crystal & space group & case & theory & remark & result \\
\hline
Cd$_4$HgSeTe$_4$ & Imm2, #44 & - & PET-MAD-S 1.6+D3(BJ) (machine-learned potential) & - & formation energy from the elements -0.49 eV atom⁻¹ \\
Sn$_2$Si$_2$CGe$_3$ & Cmm2, #35 & neutral carbon vacancy (next to 4 Sn), 32-atom cell, from the pure elements & optPBE-vdW & doubtful: it includes the strain energy of another functional's geometry & ΔE$_f$ -1.28 eV \\
rubidium tetrathioarsenate & I$\bar{4}$3m, #217 & - & GGA-PBEsol & - & electron effective mass 0.80 m₀ \\
LaIr$_4$Ge$_6$ & - & (001)-cut slab, about 9 Å thick (on the ordered crystal's own axes) & HSE12s+SOC & - & computed band gap 0.00 eV \\